crystal & symmetry & system & theory & remark & result \\
\hline
PdSe$_{5}$ & P2/m & - & r2SCAN & - & volume 22.5 Å³/atom \\
TiAuZnGa & Pmmm & - & SG4 & - & formation energy -0.40 eV/atom \\
LaMn$_{2}$AlGaGe & P4mm & - & r2SCAN & doubtful: it relaxed to a cell whose proportions differ from the given one's by over 8% & density of states within about 0.2 eV of the Fermi level 0.447 states/eV per atom; spin polarisation near the Fermi level -5.58 %; largest spin moment on one atom 3.308 μB \\
Cu$_{4}$MnSe$_{4}$ & I$\bar{4}$2m & - & HSE06 & - & magnetic moment 0.34 μB/atom \\
KRb2F3 & I4/mmm & - & MS1 & - & electron effective mass 0.67 m_e \\
alpha-PbO2-type germanium dioxide & Pbcn & - & HSE06 & - & longest distance from Ge to its first shell of neighbours 1.932 Å \\
Pb$_{3}$STe$_{2}$ & C2/m & - & PBEsol & - & volume 30.6 Å³/atom \\
Cs$_{4}$TlBr$_{5}$ & I4 & -0.5% biaxial strain parallel to (001) & r2SCAN & - & energy relative to the unstrained cell 0.252 meV/atom; mean in-plane stress, positive in tension -0.173 GPa \\